Simulation summary

overlayer of Al2O3 on (001)-oriented In0.5Ga0.5As terminated by cations, Ga atom (bonded to 2 O at 1.84 to 1.85 Å and 2 As at 2.42 to 2.46 Å; 1.9 Å from the defect's centre; 0.9 Å into the In0.5Ga0.5As from the interface) at an O vacancy (charge +2; at the interface) in a stack
functional: HSE06 ΔSCF
remark: atoms' shifts narrowly missed their lab check; one small model of the interface; the alloy is an ordered stand-in
Ga 2p BE shift vs. the same atom without the defect: 0.45 eV

amorphous Ga-Zn-O with Ga:Zn = 5:1, Ga atom (with a share of the trapped electrons; neighbours O at 1.85, 1.89 and 1.92 Å; nearest metal Ga at 2.49 Å; 1.52 Å from the defect) at an O vacancy (charge 0; the missing O was bonded to 3 Ga; nearest metals Ga at 1.5 Å, Ga at 1.5 Å, Ga at 2.0 Å, Ga at 3.2 Å and Zn at 3.3 Å)
functional: HSE06 ΔSCF on r2SCAN geometries
remark: not checked against measurements; a learned potential made the glass
ΔE_B(Ga 2p) with respect to the pristine-film Ga average: -0.77 eV

amorphous Ga-Zn-O with Ga:Zn = 2:1, Ga atom (neighbours O at 1.82, 1.84, 1.86 and 1.90 Å; nearest metal Ga at 3.02 Å; 2.58 Å from the defect) at interstitial H (charge +1; as a hydroxyl; nearest metals Ga at 2.4 Å, Zn at 2.5 Å, Ga at 2.5 Å, Ga at 2.6 Å and Zn at 3.3 Å)
functional: r2SCAN ΔSCF
remark: not checked against measurements; a learned potential made the glass; without the cell's charged background, about 0.2 eV higher per unit of positive charge
ΔE_B(Ga 2p) with respect to the pristine-film Ga average: 0.73 eV

Al0.25Ga0.75N coherently grown on (0001)-oriented GaN, Ga atom (bonded to 4 N at 1.95 to 1.96 Å; 3.4 Å from the defect's centre; 4.2 Å into the Al0.25Ga0.75N from the interface at the Ga face (0001) of GaN) (the lower in binding energy of 2 such) at interstitial H (charge +1; 5.3 Å into the Al0.25Ga0.75N from the interface at the Ga face (0001) of GaN) in a stack
functional: r2SCAN ΔSCF on HSE06 geometries
remark: atoms' shifts narrowly missed their lab check; one small model of the interface; the alloy is an ordered stand-in
Ga 2p BE shift vs. the same atom without the defect: 0.30 eV